Computed values

Calculations on cyclo[CCCH2CH2CCHCH2CH2] adsorbed on Ir(100) with rev-vdW-DF2 yield a shortest bond from adsorbate C to surface Ir of 2.04 Å and a longest C-C bond length within the adsorbate of 1.56 Å.